DFT-r2SCAN run on amorphous mixed oxide of indium, gallium and zinc in the atomic proportions 2:2:1, 14 Zn atoms, defect-free, melt-quenched sample 5 (remark: not checked against measurements; a learned potential made the glass) finished: SD over atoms of the Zn 1s chemical shift (initial state) = 0.39 eV, most negative deviation of the initial-state zinc 1s binding energy from its mean = -0.81 eV, max. initial-state Zn 1s BE shift (vs. the mean of these Zn atoms) = 0.72 eV
DFT-r2SCAN run on amorphous InGaZnO4 of low density (5.53 g/cm³), 24 Zn atoms, defect-free, quenched sample 2 (remark: not checked against measurements; a learned potential made the glass) finished: SD over atoms of the Zn 1s chemical shift (initial state) = 0.39 eV, most negative deviation of the initial-state zinc 1s binding energy from its mean = -0.72 eV, max. initial-state Zn 1s BE shift (vs. the mean of these Zn atoms) = 1.05 eV